First-principles data

* Ni2PtPd [P4/mmm, no. 123]: HSE06 (remark: without LO-TO splitting) highest optical phonon frequency at Γ 236 1/cm
* AlB2-type VB2 [P6/mmm]: PBEsol+DMFT maximum dynamically screened moment of a d shell in the paramagnetic state 0.118 Bohr magnetons, maximum equal-time d-shell moment 1.761 Bohr magnetons, mass enhancement m*/m 1.189